Computed values

CH3O/Ti5Si3(0001), Si/Ti-terminated surface, 1.44 nm² surface supercell by optB88-vdW//rev-vdW-DF2 (remark: not checked against measurements; the program warned about an electronic state) => mean formation energy per adsorbate (0.7 per nm², against CH4(g), H2O(g) and H2(g)) -1.56 eV, mean formation energy per adsorbate (2.8 per nm², against CH4(g), H2O(g) and H2(g)) -1.23 eV, mean formation energy per adsorbate (3.5 per nm², against CH4(g), H2O(g) and H2(g)) -1.07 eV, mean formation energy per adsorbate (4.2 per nm², against CH4(g), H2O(g) and H2(g)) -0.95 eV, mean formation energy per adsorbate (5.6 per nm², against CH4(g), H2O(g) and H2(g)) -0.78 eV
Al-terminated D023-ZrAl3(110) slab with adsorbed atomic Br, 1.47 nm² surface supercell by RPBE//rev-vdW-DF2 (remark: not checked against measurements) => mean formation energy per adsorbate (9.5 per nm², against Br2(g)) -1.27 eV, mean formation energy per adsorbate (10.2 per nm², against Br2(g)) -1.18 eV